Simulation summary

Compound & Case & Theory & Remark & Result \\
\hline
β-Ga$_2$O$_3$ & complex formed by a Ga vacancy and a substitutional Ca impurity at the Ga site, first Ga site 4-coordinate by O, mean 1.84 Å, second Ga site 6-coordinate by O, mean 2.00 Å, spin-only moments 2 μB (charge 0) and 1 μB (charge -1) & DD-r²SCAN & the same atoms are lower as another defect; from an extrapolated curve; such barriers missed their lab check, and real ones can be far lower & E$_b$,n (classical, CC diagram, q = 0 before capture) 0.45 eV \\
A-La$_2$O$_3$ & substitutional Si impurity at the La site, spin state with total moment 0 μB for defect charge +1 and 1 μB for defect charge 0 & DD-r²SCAN & one charge is never the lowest (negative U); depends on the cell's size; from an extrapolated curve; such barriers missed their lab check, and real ones can be far lower & E$_b$,n (classical, CC diagram, q = +1 before capture) 0.01 eV; Marcus activation energy for electron capture by the defect in charge state +1 0.01 eV \\
β-Si$_3$N$_4$ & complex formed by a N vacancy and a substitutional C impurity at the Si site, 3-coordinate N site, mean N–Si bond length 1.74 Å, spin-only moments 0 μB (charge -1) and 1 μB (charge -2), charge -2 in a higher-lying local minimum & r2SCAN & such barriers missed their lab check, and real ones can be far lower & E$_b$,n (classical, CC diagram, q = -1 before capture) 0.10 eV; Marcus activation energy for electron capture by the defect in charge state -1 0.10 eV \\
wurtzite GaN & complex formed by a Ga vacancy and a substitutional Zn impurity at the Ga site, spin-polarized, total moment 0 μB at charge state 0 and 1 μB at charge state -1, not the lowest-energy structure but a metastable one at charge state -1 & HSE06 & the same atoms are lower as another defect; such barriers missed their lab check, and real ones can be far lower & E$_b$,n (classical, CC diagram, q = 0 before capture) 0.01 eV; Marcus activation energy for electron capture by the defect in charge state 0 0.01 eV; classical hole-capture energy barrier from the crossing of the configuration-coordinate curves, initial charge -1 0.45 eV; Marcus activation energy for hole capture by the defect in charge state -1 0.28 eV \\
sapphire (Al$_2$O$_3$) & Ni at an interstitial site, spin state with total moment 1 μB for defect charge +1 and 0 μB for defect charge 0 & r2SCAN & one vibration describes it poorly; such barriers missed their lab check, and real ones can be far lower & E$_b$,n (classical, CC diagram, q = +1 before capture) 0.00 eV; Marcus activation energy for electron capture by the defect in charge state +1 0.00 eV; Marcus activation energy for hole capture by the defect in charge state 0 0.93 eV \\
cubic Y$_2$O$_3$ & substitutional Si impurity at the Y site, 6-coordinate Y site, mean Y–O bond length 2.28 Å, spin-only moments 1 μB (charge 0) and 0 μB (charge -1), charge 0 in a higher-lying local minimum & DD-r²SCAN & it has rearranged away from the named sites; one charge is never the lowest (negative U); the host also self-traps holes; such barriers missed their lab check, and real ones can be far lower & classical hole-capture energy barrier from the crossing of the configuration-coordinate curves, initial charge -1 1.96 eV; Marcus activation energy for hole capture by the defect in charge state -1 1.57 eV \\
diamond-cubic Ge & complex formed by Li at an interstitial site and a Ge vacancy, spin state with total moment 1 μB for defect charge -2 and 0 μB for defect charge -3 & DD-r²SCAN & from an extrapolated curve; such barriers missed their lab check, and real ones can be far lower & E$_b$,n (classical, CC diagram, q = -2 before capture) 0.00 eV \\
rutile GeO$_2$ & substitutional As impurity at the Ge site, spin state with total moment 1 μB for defect charge 0 and 0 μB for defect charge -1 & HSE06 & one charge is never the lowest (negative U); such barriers missed their lab check, and real ones can be far lower & E$_b$,n (classical, CC diagram, q = 0 before capture) 0.12 eV; classical hole-capture energy barrier from the crossing of the configuration-coordinate curves, initial charge -1 1.28 eV \\